{"formula": "In3TeSe3", "sg": "R-3", "xc": "r2SCAN+rVV10", "density [g/cm³]": 5.69, "energy above competing phases [meV/atom]": 109, "cohesive energy [eV/atom]": 3.15, "states at Fermi level [per eV per atom]": 0.20}